- MoWS4, two-dimensional structure: DFT (PBE) electron affinity χ 3.99 eV
- WSe2, two-dimensional structure: rev-vdW-DF2 electron affinity χ 3.63 eV
- Sb2SSeTe, sheet: DFT (LDA) (remark: doubtful) electron affinity χ 4.25 eV
- Hf3TiSSe7, sheet: BLYP electron affinity χ 5.01 eV
- GaTe, sheet: PBE+D3 electron affinity χ 3.86 eV
- MoWSe4, two-dimensional structure, +1.5% uniaxial strain in its plane, at right angles to a shortest lattice vector: SCAN electron affinity χ 3.95 eV
- GaInSSe, two-dimensional structure, -0.5% biaxial strain in its plane: DFT (PBEsol) electron affinity χ 4.20 eV
- WSSe, two-dimensional structure, +0.8% biaxial strain in its plane: PBE0@PBE (remark: doubtful) electron affinity χ 3.49 eV
- ZrTe2O8, two-dimensional structure, on the lattice of ZrMo2O8: DFT (PBEsol) electron affinity χ 6.38 eV
- GeSSe, two-dimensional structure, on the lattice of SnSSe: DFT (PBE) electron affinity χ 6.05 eV
- WSeTe, two-dimensional structure, +2.4% biaxial strain in its plane: DFT (r2SCAN) (remark: doubtful) electron affinity χ 4.42 eV
- Bi2S3, two-dimensional structure, +1.2% biaxial strain in its plane: DFT (PBE) electron affinity χ 5.51 eV
- GeSb2Te4, two-dimensional structure, -1% biaxial strain in its plane: rSCAN (remark: doubtful) electron affinity χ 4.03 eV
- MoSSe, two-dimensional structure: DFT (r2SCAN) (remark: doubtful) electron affinity χ 4.02 eV
- CdHgBr4, sheet, on the lattice of CdHgCl4: hybrid DFT (HSE06) electron affinity χ 4.43 eV
- MoWO6, two-dimensional structure, -1.5% biaxial strain in its plane: DFT (LDA) (remark: doubtful) electron affinity χ 7.74 eV
- AlB3N2P2, sheet: DFT (PBEsol) electron affinity χ 3.75 eV
- Sc2SeTe2, sheet, +1% uniaxial strain in its plane, at right angles to a shortest lattice vector: optB88-vdW (remark: doubtful) electron affinity χ 4.41 eV
- TiSSe, two-dimensional structure, on the lattice of SnSSe: DFT (PBEsol) electron affinity χ 5.63 eV
- WMoSe3Te, sheet: DFT (PBE) (remark: doubtful) electron affinity χ 4.00 eV
- In2SeS, sheet: DFT (LDA) (remark: doubtful) electron affinity χ 4.72 eV
- GaS, two-dimensional structure, +1.5% uniaxial strain in its plane, at right angles to a shortest lattice vector: DFT (PBE) electron affinity χ 4.04 eV
- ZrS2, sheet, +0.75% uniaxial strain along a shortest lattice vector: WC electron affinity χ 5.30 eV
- SnSb2Te4, sheet: DFT (LDA) electron affinity χ 4.52 eV
- Sb2Te3, two-dimensional structure: PW91 electron affinity χ 4.26 eV
- SnHf3S8, two-dimensional structure: DFT (r2SCAN) electron affinity χ 6.29 eV
- ZrHfS4, two-dimensional structure, +1.5% biaxial strain in its plane: LAK electron affinity χ 5.07 eV
- Ga4Se3S, two-dimensional structure, -1% biaxial strain in its plane: DFT (PBEsol) electron affinity χ 3.68 eV
- ZnGeCl6, two-dimensional structure, on the lattice of CdGeCl6: DFT (PBEsol) electron affinity χ 5.22 eV
- GeTaVS6, sheet: DFT (r2SCAN) electron affinity χ 5.38 eV
- VOBr, two-dimensional structure: DFT (r2SCAN) electron affinity χ 5.30 eV
- In2SbBr, two-dimensional structure, on the lattice of In2SbCl: hybrid DFT (HSE06) electron affinity χ 3.20 eV